We ran vdW-DF-cx on YAlO₃ (space group R3̄) (under biaxial strain of +0.5% in the (0001) plane) (remark: doubtful: it includes the strain energy of another functional's geometry) and found that its strain-induced change in total energy is -1.151 meV atom⁻¹.